Calculated properties

orthorhombic Hg2Zn3S5(0 1 0) surface [Imm2], 9.9-Å-thick slab; LDA; ionization energy 5.79 eV
Ru3Ga2Al [Cmmm], (010) surface, 6.3 Å film; r²SCAN; vacuum work function 4.63 eV
tetragonal Au4Cu [I4/mmm], neutral missing Au atom (next to 12 Au), 25-atom supercell; HSE06; mean density of states in a window of roughly ±0.4 eV centred on E_F 0.218 states/eV per atom
trigonal mercury(II) bromide [P-3m1]; HSE06+D3; lattice parameter a 4.078 angstrom; unit cell dimension c 6.389 angstrom; ρ 6.503 g/cm^3; average nearest-neighbor distance ⟨d_NN⟩ 2.827 angstrom; mean layer spacing 6.389 angstrom [experimental value: HgBr2 (Cmc21): density 6.05 g/cm³ (298 K)]